First-principles data

We ran MS-PBEl on the Sb_Pt defect in Pt₂AgSe₄ (I4₁/amd, no. 141) (on 1 of 8 sublattice sites) and found that its mean density of states in a window of roughly ±0.4 eV centred on E_F is 0.450 states/eV per atom.
We ran r2SCAN+SOC on the Tl_In defect in InGa₂AlP₄ (P3m1, no. 156) (on 1 of 4 sublattice sites) and found that its ΔE_sub is 1.14 eV.
When Cl substituting for S in Pb3SSeTe (C2/m) (1 in 6) is calculated with HSE, the theoretical widest DOS gap near the Fermi level E_F is 0.744 eV and the theoretical energy of the lowest unoccupied state relative to the highest occupied state is 0.000 eV.
We ran r²SCAN on InHf₅N₄ (C2/m, no. 12) and found that its mean density of states in a window of roughly ±0.4 eV centred on E_F is 0.505 states/eV per atom.
When a (100)-oriented Cs₂NiCl₅ surface (I4mm, no. 107) (18.0-Å-thick slab) is calculated with LDA, the net magnetic moment μ is 0.12 μ_B/atom.
When a (101)-oriented Pt₂Ni₃Al₅ surface (P4/mmm, no. 123) (11.6-Å-thick slab) is calculated with HSE, the E_vac − E_F is 4.32 eV.
We ran GGA-PBEsol on KMnCO₃F (P-6c2, no. 188) (remark: not the ground state) and found that its largest on-site spin moment is 4.242 μ_B.
We ran PET-OMat-S (machine-learned potential) on Mn substituting for Mo in TiTa2Mo6 (P-31m) (1 in 18) and found that its ΔE_sub is 0.43 eV.
We ran GGA-PBEsol on a (100)-oriented Sr₂Cu surface (I4/mmm, no. 139) (9.5-Å-thick slab) and found that its specific surface energy is 0.67 J m-2.
We ran GGA-PBEsol on Sr substituting for Y in Ba2YB2O6Cl (P21/m) (1 in 4) (remark: doubtful: the moment doesn't fit the electron count, so bands are partly filled on this k-mesh) and found that its total spin moment per cell is 0.744 μ_B and its largest on-site spin moment is 0.055 μ_B.
We ran HISS on a (110)-oriented MgY₂Sc surface (P4mm, no. 99) (12.4-Å-thick slab) and found that its theoretical E_g is 0.00 eV.
We ran HSE on HfNb₃Mo₂N₆ (P3m1, no. 156) and found that its ΔE_f is -0.90 eV/atom.
When Ti₈CuNi₂Pt (I4/mmm, no. 139) is calculated with PET-OMat-S (machine-learned potential), the bulk modulus K is 137 GPa.
When the In_Pb defect in SrPbSe₂ (P4/mmm, no. 123) (on 1 of 8 sublattice sites) is calculated with r²SCAN, the length of lattice vector a is 4.394 Å, the lattice parameter c is 6.215 Å, the mean dopant–neighbour distance over the 6 closest atoms is 3.047 Å and the lattice volume change on a per-atom basis is -0.798 %.
We ran r²SCAN on the neutral V_Te defect (site 2 of 2) in La₈P₃NTe₄ (R-3m, no. 166) (supercell of 32 atoms) and found that its mean density of states in a window of roughly ±0.4 eV centred on E_F is 0.473 states/eV per atom.
When a (010)-oriented TiTa₂Mo surface (Immm, no. 71) (4.6-Å-thick slab) is calculated with MS-B86bl, the E_vac − E_F is 4.43 eV.
When the neutral V_Zn defect (site 2 of 3) in LaHf₂Zn₉ (R-3m, no. 166) (vs. pure elements, 36 atoms/cell) is calculated with PET-OMat-S (machine-learned potential), the formation enthalpy is 0.70 eV.
When Fe₂As₂SbP (C2/m, no. 12) is calculated with PET-OMat-S (machine-learned potential), the bulk modulus K is 125 GPa.
We ran r2SCAN+D3(BJ) on Au2ZnAl2 (Pmmn) and found that its mean density of states in a window of roughly ±0.2 eV centred on E_F is 0.221 states/eV per atom.
When Hf5ZrS3 (R3) is calculated with r²SCAN, the bulk modulus K is 137 GPa.
We ran DD-r2SCANH on InAlO₃ (Cmc2₁, no. 36) and found that its theoretical E_g is 5.39 eV.
We ran HSE on a (11-20)-oriented MgZn₃SSe₃ surface (P3m1, no. 156) (6.0-Å-thick slab) and found that its specific surface energy is 0.37 J m-2.
When a (11-20)-oriented LiNbO3-type MgSnO₃ surface (10.5-Å-thick slab) is calculated with HSE, the theoretical direct gap E_g,dir is 2.786 eV.
When a (110)-oriented MnNiN₂ surface (I-42d, no. 122) (9.0-Å-thick slab) is calculated with HSE, the theoretical E_g is 0.00 eV.